Simulation summary

ordered ZrS0.4Se1.6 (C2/m, #12), neutral vacancy on the Se sublattice (VSe) (site 4 of 4), simulation box of 30 atoms by r²SCAN+D3(BJ)-ATM (remark: doubtful: the moment doesn't fit the electron count, so bands are partly filled on this k-mesh) => theoretical widest gap near the Fermi level 0.673 eV, theoretical gap between filled and empty levels 0.000 eV
Bi2PtNi (P-3m1, #164) by DFT (PBEsol) => density of states within about 0.2 eV of the Fermi level 0.543 states/eV per atom, mean Fermi velocity 7.436 10⁵ m/s
USi (010) surface (Pnma, #62), film 5.2 angstroms in thickness by PBEsol+SOC => work function 3.82 eV
NiMn5S8 (I-4m2, #119) by optB88-vdW => density of states within about 0.4 eV of the Fermi level 0.541 states/eV per atom, spin polarisation near the Fermi level -39.25 %, largest spin moment on one atom 3.312 μB
InNi3 (P6_3/mmc, #194) by vdW-DF-cx => density of states within about 0.4 eV of the Fermi level 1.214 states/eV per atom, spin polarisation near the Fermi level -16.43 %, largest spin moment on one atom 0.149 μB
Cu5PtCo (Cm, #8) by DFT (PBEsol) => volume 12.0 Å³ per atom
Al4CoGd2Ge2 (100) surface (I4/mmm, #139), film 4.1 angstroms in thickness by HSE12s => theoretical band gap 0.00 eV
TiZr2Se6 (P-31m, #162), nanosheet, 1 ML by rVV10 => cleavage energy 0.41 J/m²